- amorphous InGaZnO_x (In/Ga/Zn molar ratio 1/1/2), Zn atom (bonded to 4 O; 3.39 Å from the defect) at interstitial H (charge -1; as a hydroxyl; nearest metals Zn at 2.5 Å, Zn at 2.5 Å, Zn at 2.7 Å, Ga at 2.8 Å and In at 3.1 Å): HSE06 on r²SCAN geometries (remark: such values missed their lab check; a learned potential made the glass; it may ionize in a larger cell; metals trap two of the electrons, and in HSE06 such forms are almost never as stable as charge +1; includes a lasting rearrangement of the glass) ⁶⁷Zn NMR quadrupolar coupling parameter C_Q 20.5 MHz
- aminated monoclinic HfO2(001), with 3.8 bridging NH2 and 3.8 bridging OH per nm², Cl atom (bonded to B; accepting an H bond from N; one of 2 alike) of intact adsorbed BCl3, coverage 0.95 per nm²: r²SCAN ΔSCF on r²SCAN+rVV10 geometries (remark: not checked against measurements; the surface is metastable, as it has a lower form) Cl 2p3/2 core-electron binding energy shift (ΔCEBE) relative to Cl bound to B in an isolated BCl3 molecule -3.38 eV, initial-state term of ΔEB(Cl 2p3/2) relative to Cl attached to B in BCl3 gas -2.03 eV, final-state contribution to the Cl 2p3/2 core-level shift relative to Cl bonded to B in gas-phase BCl3 -1.35 eV
- h-BN (P63/mmc), Al on B's site, at the measured lattice, charge -1, spin 1/2, about Cs symmetry, nucleus: N with 2 B at 1.41 Å and 1 Al at 1.79 Å, 3.34 Å from the atom with the most spin: r²SCAN on HSE06 geometries (remark: this charge is never the stable one) ¹⁴N NQCC -2.50 MHz, net spin within the atom's Voronoi cell 0.051 electrons
- C diffusion toward the bulk at the (111) face of Ni in its ferromagnetic state, 2.1 C atoms/nm², from its most stable site on the surface to that up to 2.15 Å deep: r²SCAN+rVV10 + harmonic transition-state theory on rescaled rev-vdW-DF2 geometries and vibrations (remark: the same calculation in rev-vdW-DF2 missed its lab check) log₁₀(k/s⁻¹) at 200 °C 3.4, log₁₀(k/s⁻¹) at 300 °C 5.1, log₁₀(k/s⁻¹) at 400 °C 6.3
- rock-salt MgO, B substituting for Mg (B_Mg), charge +1, C3v symmetry, local vibrational mode: the highest of 3, 2-fold degenerate: r2SCAN meta-GGA (remark: its lab check passed, but had no case like this) ω_harm 1143 cm⁻¹, mode wavenumber in the harmonic approximation (defect B as B-10 rather than B-11) 1184 cm⁻¹
- the aqueous cleavage of the Si-O bond of Si(OH)2F-OSiH3 (a cluster model of SiO2) by F⁻, 1 further explicit water, etchant at 1 mol/L, associative path: DLPNO-CCSD(T)/CBS//B3LYP-D4 plus ωB97M-V/SMD solvation (remark: this method missed its lab check; the change with temperature is unreliable; with so few waters the barrier may be far off) per-bond log10 TST rate (rate in s⁻¹) for 1 M etchant at T = 80 °C 3.3
- Zr diffusion along the coincidence interface of Mo(110) with Ti-terminated TiN(111), matched at 14:13 surface cells, rotated by 0.8°, TiN strained by 0.2% and -2.7%: r2SCAN meta-GGA (remark: this method missed its lab check; an idealized interface) Arrhenius activation energy for diffusion along [-111], including any point-defect formation term 4.28 eV, Arrhenius activation energy for diffusion along [1-12], including any point-defect formation term 4.28 eV, activation energy difference relative to bulk diffusion, along the easiest direction -0.06 eV, minimum Qgb plus segregation energy, relative to lattice diffusion 0.06 eV
- amorphous InGaZnO_x (In/Ga/Zn molar ratio 1/3/2), O atom (of those within 4 Å) whose 1s level changes most at an O vacancy holding two H (charge 0): HSE06 ΔSCF on r²SCAN geometries (remark: not checked against measurements; a learned potential made the glass; some sites aren't minima in HSE06; some sites include a lasting rearrangement of the glass) average O 1s binding energy shift of 8 sites with respect to the O average in the defect-free film -0.28 eV, O 1s core-level binding energy shift relative to the O average in the defect-free film (minimum over 8 sites) -1.18 eV, O 1s BE shift vs. the defect-free film's O mean (highest of 8 sites) 0.42 eV, 1σ spread of the O 1s core-level binding-energy shift over 8 sites 0.45 eV
- hydroxylated m-ZrO2(001) with 7.5 bridging OH/nm², band of the bend of OH bonded to two Zr (mixed with the antisymmetric Zr-O stretch of OH bonded to two Zr; the 3rd highest in wavenumber of 4 such; 4 modes per cell), 1.1 nm² cell: DFT (PBEsol) (remark: not checked against measurements; less sure, as it couples to atoms that were held) integrated IR absorption intensity per cell, polarised along the surface normal 24 km/mol
- α-cristobalite SiO2(101) with 4.9 single silanols per nm², band of the symmetric Mo-Cl stretch of Cl bonded to Mo (mixed with the skeletal bend at Mo bonded to two Cl and three O; torsion of OH bonded to Si; one mode per cell) at the reacting site after the step O-MoOCl3* + H2O → O-MoOCl2(OH)* + HCl (earlier: MoOCl4 binds at O-H and loses Cl as HCl), 1.6 nm² cell: r²SCAN+rVV10 (remark: the product may have lower forms) average bond length for the stretching mode 2.369 Å, k∥ (Cartesian, interatomic, along the bond) 7.5 eV/Å²
- ScCp2Cl adsorbed on Al/Sc-terminated Al3Sc(111) precovered with 3.4 CH3CH(CH2)CH3 per nm², 2.03 nm² cell: optB88-vdW//rev-vdW-DF2 (remark: the same calculation in rev-vdW-DF2 missed its lab check on clean surfaces; it binds differently on the clean surface) ΔE_ads relative to the clean surface (positive = weaker adsorption) 0.72 eV
- amorphous Ga-Zn-O with Ga:Zn = 2:1, O atom (bonded to 2 Ga and 2 Zn; 2.81 Å from the defect) at an O vacancy holding one H (charge -1; as H on metal; the missing O was bonded to 2 Ga and 1 Zn; nearest metals Ga at 1.7 Å, Zn at 2.0 Å, Ga at 2.5 Å, Zn at 3.0 Å and Ga at 3.1 Å): r2SCAN meta-GGA (remark: not checked against measurements; a learned potential made the glass; metals trap two of the electrons; without the cell's charged background, about 0.2 eV higher per unit of positive charge; with the core hole its sign may differ) O 1s binding energy shift in the initial-state approximation, relative to the O mean in the pristine film -0.03 eV, initial-state oxygen 1s core-electron binding energy minus that of the same atom without the defect -0.01 eV
- ordered Ga0.25Al0.75P (P-43m), Cr substituting for Al (Cr_Al), an ordered alloy: HSE06 hybrid DFT shortest Cr–P bond length, q = +1 2.33 Å, chromium displacement from the lattice site in the +1 charge state 0.01 Å, shortest Cr–P bond length, q = 0 2.37 Å, chromium displacement from the lattice site in the 0 charge state 0.09 Å, shortest Cr–P bond length, q = -1 2.42 Å, chromium displacement from the lattice site in the -1 charge state 0.00 Å
- zinc indium gallium oxide ZnInGaO4 (R3m), As substituting for O (As_O), ordered model, (1 Ga + 3 Zn)-coordinated O site, neutral, 1 unpaired electron, 1e20 defects/cm³: r²SCAN + T-matrix and Boltzmann transport (remark: this method missed its lab check; leaves out scattering by the defect's spin or reorientation; the real, disordered material conducts heat much less well) lattice thermal conductivity perpendicular to the c axis at 300 K 15.4 W m-1 K-1, κL ∥ c at 300 K 10.2 W m-1 K-1
- amorphous In-Ga-Zn oxide (In:Ga:Zn = 1:4:1), O atom (bonded to 3 Ga; 2.92 Å from the defect) at an O vacancy holding two H (charge +2; as one H on metal and a hydroxyl; the missing O was bonded to 1 In, 1 Ga and 1 Zn; nearest metals Ga at 2.1 Å, Zn at 2.2 Å, In at 2.7 Å, Ga at 2.8 Å and Zn at 3.1 Å): LAK on r²SCAN geometries (remark: such values missed their lab check; a learned potential made the glass; the sign means little, as η is near 1) ¹⁷O C_Q 3.53 MHz
- a 3-atom Mn cluster on bare GaAs(110), lowest form found, unreacted with the surface: r²SCAN+rVV10 (remark: this method missed its lab check; may include a change of the surface itself; rests on an intact structure that is metastable against reacting with the surface) cluster binding energy per atom vs. separated adatoms on the surface (positive = bound) 0.18 eV, E_bind per atom, free-atom reference (positive = stable) 2.51 eV